We ran r2SCAN on monoclinic RbCr2F7 (P2/m) and found that its net spin moment is 0.0 μ_B/atom.

When a sheet of RuNiF6 is calculated with PBEsol (remark: not the ground state), the net spin moment is 0.5 μ_B/atom.